Simulation summary

Crystal	Symmetry	Functional	Remark	Formation energy [eV/atom]
NPtV3	Pm-3m	LAK	-	-0.85
AsMgSbSn	R3m	optB88-vdW	-	-0.26
ordered Cu2ZnSi0.5Ge0.5Se2.5S1.5	P1	r²SCAN	-	-0.52
ZnGa2Se4	P-42m	HSE06	-	-0.77
GePtTi	P63/mmc	SCAN+rVV10	-	-0.96
Pb3Se4Sn2Te	R3m	r²SCAN	-	-0.53
Al5InN3P3	P3m1	r²SCAN	-	-0.68
AgPt5Ta2	P4/mmm	SevenNet-0 (machine-learned potential)	-	-0.56
TaTiW2	Pm	HSE06	-	-0.02
PtPO2F6	Cmmm	r²SCAN+D3(BJ)	-	-1.37
Hg6S2SeTe3	P1	PBEsol	-	-0.16
Ba2AuSb	Amm2	SCAN	doubtful: it includes the strain energy of another functional's geometry	-1.04
LaO12Sc2Y5	P1	HSE06	-	-3.71
BaBiO6SrTa	Cm	SevenNet-0 (machine-learned potential)	-	-2.58
CuPt2Ta	I4/mmm	PET-OMAD-S (machine-learned potential)	-	-0.58
AlCo2Cu	I4/mmm	PET-OMat-S (machine-learned potential)	-	-0.14
CdHgZn2Se4	P-42m	vdW-DF2	-	-0.52
AsNbZr	I4/mmm	PET-OMat-S (machine-learned potential)	-	-0.83
ordered In0.8Ga0.2As	Imm2	PET-OMat-S (machine-learned potential)	-	-0.25
Zr3Pd2PtZn3In3	Imm2	PET-OMAD-S (machine-learned potential)	-	-0.52
As8NiPt3	R-3	PBEsol	-	-0.47
Ti3ReAu2	P4/mmm	PBEsol	-	-0.45
Ag2SrSnCl6	R3	rev-vdW-DF2	-	-1.34
Ag2LiMg4	R-3m	SevenNet-0 (machine-learned potential)	-	-0.15